At the HSE06@PBE level, ordered Ba₀.₂₅Sr₀.₇₅F₂ in No. 12 shows a calculated Eg^dir of 8.964 eV.
According to HSE06@PBE, 6H-SiC in P63mc (-1% biaxial strain in the (10-10) plane) has a calculated Eg^dir of 4.122 eV. When unstrained SiC (3C, F-43m) is measured, the smallest direct gap is 6.0 eV (298 K).
At the PBE0@PBE level, Mg₃CTe in No. 221 (biaxial ε∥ = -1.6%, (001) plane) shows a calculated Eg^dir of 1.889 eV.
At the optB88-vdW level, Ca₂AsBr in No. 156 (cell parameters taken from Cd₂AsBr) shows a calculated Eg^dir of 0.802 eV.